DFT results

Formula & Space group & System & Functional & Remark & Result \\
\hline
rhombohedral Cu$_{2}$Rh$_{7}$Sr$_{3}$ & R-3m, #166 & - & PBEsol+DMFT & - & largest long-lived d-shell local moment in the paramagnetic state 0.159 Bohr magnetons; instantaneous d-shell moment (maximum over sites) 1.176 Bohr magnetons; quasiparticle mass renormalization 1.253 \\
trigonal CNb$_{6}$ & P-31m, #162 & fixed Zr$_{6}$C cell & PBEsol+DMFT & - & largest long-lived d-shell local moment in the paramagnetic state 0.158 Bohr magnetons; instantaneous d-shell moment (maximum over sites) 1.771 Bohr magnetons; quasiparticle mass renormalization 1.161 \\
CsMnBr3 & Pm-3m & - & PBEsol+DMFT & - & largest long-lived d-shell local moment in the paramagnetic state 4.866 Bohr magnetons; instantaneous d-shell moment (maximum over sites) 4.879 Bohr magnetons \\
rhombohedral CrRbSe$_{2}$ & R-3m, #166 & - & PBEsol+DMFT & - & largest long-lived d-shell local moment in the paramagnetic state 3.234 Bohr magnetons; instantaneous d-shell moment (maximum over sites) 3.429 Bohr magnetons \\
tetragonal Fe$_{2}$MgMnN & P4/mmm, #123 & +2% equibiaxial strain in (001), other strain components zero & PBEsol+DMFT & - & largest long-lived d-shell local moment in the paramagnetic state 2.194 Bohr magnetons; instantaneous d-shell moment (maximum over sites) 2.754 Bohr magnetons \\
trigonal MoS$_{4}$Se$_{2}$Ti$_{2}$ & P3m1, #156 & - & PBEsol+DMFT & - & largest long-lived d-shell local moment in the paramagnetic state 0.071 Bohr magnetons; instantaneous d-shell moment (maximum over sites) 1.458 Bohr magnetons; quasiparticle mass renormalization 1.070 \\
monoclinic Au$_{7}$Cr$_{3}$ & C2/m, #12 & - & PBEsol+DMFT & not the ground state & largest long-lived d-shell local moment in the paramagnetic state 4.507 Bohr magnetons; instantaneous d-shell moment (maximum over sites) 4.566 Bohr magnetons \\
cubic BiNiO$_{3}$ & Pm-3m, #221 & - & PBEsol+DMFT & - & largest long-lived d-shell local moment in the paramagnetic state 0.500 Bohr magnetons; instantaneous d-shell moment (maximum over sites) 1.318 Bohr magnetons; quasiparticle mass renormalization 2.575 \\
rhombohedral NbS$_{2}$ & R-3m, #166 & - & PBEsol+DMFT & - & largest long-lived d-shell local moment in the paramagnetic state 0.172 Bohr magnetons; instantaneous d-shell moment (maximum over sites) 1.675 Bohr magnetons; quasiparticle mass renormalization 1.115 \\
trigonal Co$_{2}$Fe$_{3}$ & P-3m1, #164 & - & PBEsol+DMFT & - & largest long-lived d-shell local moment in the paramagnetic state 2.348 Bohr magnetons; instantaneous d-shell moment (maximum over sites) 2.636 Bohr magnetons \\
tetragonal Cs$_{2}$H$_{5}$NaNbO & I4mm, #107 & - & PBEsol+DMFT & - & largest long-lived d-shell local moment in the paramagnetic state 1.060 Bohr magnetons; instantaneous d-shell moment (maximum over sites) 1.722 Bohr magnetons \\
V3Ir3Ge2Si & P-62m & on the lattice of Nb3Ir3Ge2Si & PBEsol+DMFT & - & largest long-lived d-shell local moment in the paramagnetic state 1.768 Bohr magnetons; instantaneous d-shell moment (maximum over sites) 2.463 Bohr magnetons; quasiparticle mass renormalization 3.390 \\
hexagonal B$_{2}$Rh$_{3}$Y & P6/mmm, #191 & - & PBEsol+DMFT & - & largest long-lived d-shell local moment in the paramagnetic state 0.058 Bohr magnetons; instantaneous d-shell moment (maximum over sites) 1.246 Bohr magnetons; quasiparticle mass renormalization 1.062 \\
tetragonal ordered NbCo$_{2}$Al$_{0.5}$Ga$_{0.5}$ & P4/mmm, #123 & P4/mmm ordering, 100% unlike pairs & PBEsol+DMFT & - & largest long-lived d-shell local moment in the paramagnetic state 0.568 Bohr magnetons; instantaneous d-shell moment (maximum over sites) 1.703 Bohr magnetons; quasiparticle mass renormalization 2.057 \\
hexagonal Co$_{5}$Ir & P-62m, #189 & [1-100], [0001] shear strain component = +3.6% & PBEsol+DMFT & - & largest long-lived d-shell local moment in the paramagnetic state 0.638 Bohr magnetons; instantaneous d-shell moment (maximum over sites) 1.595 Bohr magnetons; quasiparticle mass renormalization 1.846 \\
tetragonal CrP & I4$_{1}$md, #109 & - & PBEsol+DMFT & - & largest long-lived d-shell local moment in the paramagnetic state 0.361 Bohr magnetons; instantaneous d-shell moment (maximum over sites) 1.905 Bohr magnetons; quasiparticle mass renormalization 1.375 \\